Simulation summary

Crystal  Space group  Case  Method  Remark  Result
host-atom diffusion along the Σ9 (221)[1-10] symmetric tilt CSL boundary in Rh (fcc)  -  -  r2SCAN  this method missed its lab check  rhodium vacancy formation energy 1.44 eV; E_f(Rh_i) 1.99 eV
amorphous oxide of In and Zn in the atomic ratio 1:3  -  Zn atom (neighbours O at 2.00, 2.05, 2.05 and 2.06 Å; nearest metal Zn at 2.59 Å; 2.32 Å from the defect) at an O vacancy (charge +1; the missing O was bonded to 2 In and 2 Zn; nearest metals Zn at 1.8 Å, Zn at 2.3 Å, In at 2.4 Å, In at 2.6 Å and Zn at 2.8 Å)  LAK on r²SCAN geometries  not checked against measurements; a learned potential made the glass; it may ionize in a larger cell; the isotropic part lacks core polarization; this form is never the stable one in HSE06  isotropic value of the ⁶⁷Zn hyperfine A tensor 87.0 MHz; principal ⁶⁷Zn hyperfine coupling constant of smallest magnitude 80.0 MHz; ⁶⁷Zn hyperfine tensor eigenvalue of second-largest magnitude 84.0 MHz; ⁶⁷Zn hyperfine coupling Azz (largest-magnitude principal value) 99.0 MHz
monoclinic HfO2  P21/c  C_O-Zr_Hf, charge -2, on the O site with 4 Hf at 2.14 to 2.25 Å, atom: Zr with 6 O at 2.09 to 2.29 Å and 1 C at 2.10 Å, part of the defect  HSE06 ΔSCF on r²SCAN geometries  such values missed their lab check, which had only other elements  Zr 3d binding energy minus that of zirconium substituting for hafnium in charge state 0 -1.81 eV
Sn(NMe2)4 adsorbed on bare Si(100), with buckled dimers (p(2×2))  -  coverage 0.85 per nm², reacted: split into SnC6H18N3 (on Si) and C2H6N (on Si), 1 Sn-N bond opened  rev-vdW-DF2//r²SCAN+rVV10  the same calculation in r2SCAN+rVV10 missed its lab check; other products may be lower  reaction energy for chemisorption from the gas, with reaction at the surface (negative = exothermic) -5.94 eV